Calculated properties

Calculations on a (101)-oriented surface of orthorhombic PON in I2_12_12_1 with r2SCAN meta-GGA yield a surface energy per unit area of 1.3 J m-2.
Calculations on the (310) surface of MgFe2O4 in Fd-3m with r2SCAN meta-GGA yield a surface energy per unit area of 1.3 J m-2.
With r²SCAN+rVV10, we obtain for a (011)-oriented surface of orthorhombic CsCuS4 in P2_12_12_1 a surface energy per unit area of 0.3 J m-2.
With r2SCAN meta-GGA, we obtain for a (331)-oriented surface of full-Heusler LiRhGa2 a surface energy per unit area of 1.0 J m-2.